## Co3PdGeSi3 in R3, Zn substituting for Ge, 1 in 4
DFT-PBEsol results
average DOS within approximately ±0.4 eV of the Fermi level: 0.328 states/eV per atom

## CuSi2Zr in No. 129
DFT-r2SCAN results
average DOS within approximately ±0.4 eV of the Fermi level: 0.366 states/eV per atom

## NiPtSi in No. 119, neutral Ni vacancy, supercell size: 24 atoms
DFT-PBE results
average DOS within approximately ±0.4 eV of the Fermi level: 0.444 states/eV per atom

## LaFe4P12 in Im-3, Ru substituting for Fe, 25% Ru
DFT-PBEsol results
average DOS within approximately ±0.4 eV of the Fermi level: 0.251 states/eV per atom